formula & case & functional & E_vac − E_CBM [eV] \\
\hline
foordite (SnNb2O6) & (001) facet, slab thickness = 11.1 Å & DFT-r2SCAN & 4.42 \\